Simulation summary

When Be3AlH9 (Cc) is calculated with DFT (r2SCAN), the electron effective mass is 0.56 m_e.
When Cu2MnGeSe4 (Pmn21) is calculated with DFT (r2SCAN), the electron effective mass is 0.21 m_e.
When orthorhombic KAuSe5 (Ibam, #72) is calculated with r²SCAN+rVV10, the electron effective mass is 0.56 m_e.
When trigonal FrRb2I3 (P-3m1, #164) is calculated with r²SCAN+rVV10, the electron effective mass is 0.35 m_e.
We ran r²SCAN+rVV10 on orthorhombic C4H2O3 (P2_12_12_1, #19) and found that its electron effective mass is 6.30 m_e.
When monoclinic Li2Ca3PuO6 (C2/m, #12) is calculated with DFT (r2SCAN), the electron effective mass is 22.00 m_e.
We ran r²SCAN+U on monoclinic CsCePdCl6 (C2, #5) and found that its electron effective mass is 8.20 m_e.
When monoclinic BaGa2HfCl8 (P2/m, #10) is calculated with r²SCAN+rVV10, the electron effective mass is 2.30 m_e.
We ran DFT (r2SCAN) on monoclinic CsNaLaF5 (C2/c, #15) and found that its electron effective mass is 0.60 m_e.
We ran r²SCAN+rVV10 on orthorhombic MnThTe3 (Cmcm, #63) and found that its electron effective mass is 1.00 m_e.
We ran DFT (r2SCAN) on monoclinic RuS3O9 (Cc, #9) and found that its electron effective mass is 3.40 m_e.
We ran DFT (r2SCAN) on Rb3Tl3PtO8 (R-3m) and found that its electron effective mass is 0.54 m_e.
We ran r²SCAN+rVV10 on monoclinic C7H8BiBr3Te (P2_1/c, #14) and found that its electron effective mass is 1.60 m_e.
When triclinic Gd7CoI12 (P1, #1) is calculated with r²SCAN+rVV10, the electron effective mass is 34.00 m_e.
When orthorhombic Sm2PdO4 (Cmce, #64) is calculated with DFT (r2SCAN), the electron effective mass is 1.80 m_e.
We ran r²SCAN+rVV10 on rhombohedral RaPuBr6 (R-3, #148) and found that its electron effective mass is 14.00 m_e.
We ran r²SCAN+rVV10 on tetragonal Ba8Sb4OF2 (I4/mmm, #139) and found that its electron effective mass is 0.59 m_e.
We ran r²SCAN+U+rVV10 on orthorhombic Rb2VBr6 (Immm, #71) and found that its electron effective mass is 1.60 m_e.
We ran hybrid DFT (HSE06) on monoclinic NiTi2S4 (C2/m, #12) and found that its electron effective mass is 0.87 m_e.
We ran r²SCAN+rVV10 on orthorhombic Rb2Zn3Se4 (Ibam, #72) and found that its electron effective mass is 0.22 m_e.
When trigonal K3V(PO4)2 (P-3m1, #164) is calculated with r²SCAN+U, the electron effective mass is 5.00 m_e.
We ran r²SCAN+rVV10 on monoclinic RbMgZnBr5 (C2/c, #15) and found that its electron effective mass is 0.35 m_e.
We ran r²SCAN+U on rhombohedral Mg2TaVO6 (R3, #146) and found that its electron effective mass is 16.00 m_e.
When orthorhombic Rb8As2Te (Immm, #71) is calculated with r²SCAN+rVV10, the electron effective mass is 0.22 m_e.
When GdVO4 (I41/a) is calculated with DFT (r2SCAN), the electron effective mass is 3.80 m_e.
We ran DFT (r2SCAN) on B2CS (I-42d) and found that its electron effective mass is 0.38 m_e.
When tetragonal Hf3Pd4Bi2Sb2 (I-42m, #121) is calculated with DFT (r2SCAN), the electron effective mass is 0.25 m_e.
We ran DFT (r2SCAN) on monoclinic NaAlF5 (C2/c, #15) and found that its electron effective mass is 9.80 m_e.
We ran DFT (r2SCAN) on orthorhombic Rb2PdRh2S4 (Fmmm, #69) and found that its electron effective mass is 2.00 m_e.
We ran r²SCAN+rVV10 on Ba2ScGaS5 (Cmc21) and found that its electron effective mass is 0.62 m_e.
When RbIF8 (P4/nmm) is calculated with DFT (r2SCAN), the electron effective mass is 1.20 m_e.
When Cu3O2(SO4) (P21) is calculated with DFT (r2SCAN), the electron effective mass is 3.20 m_e.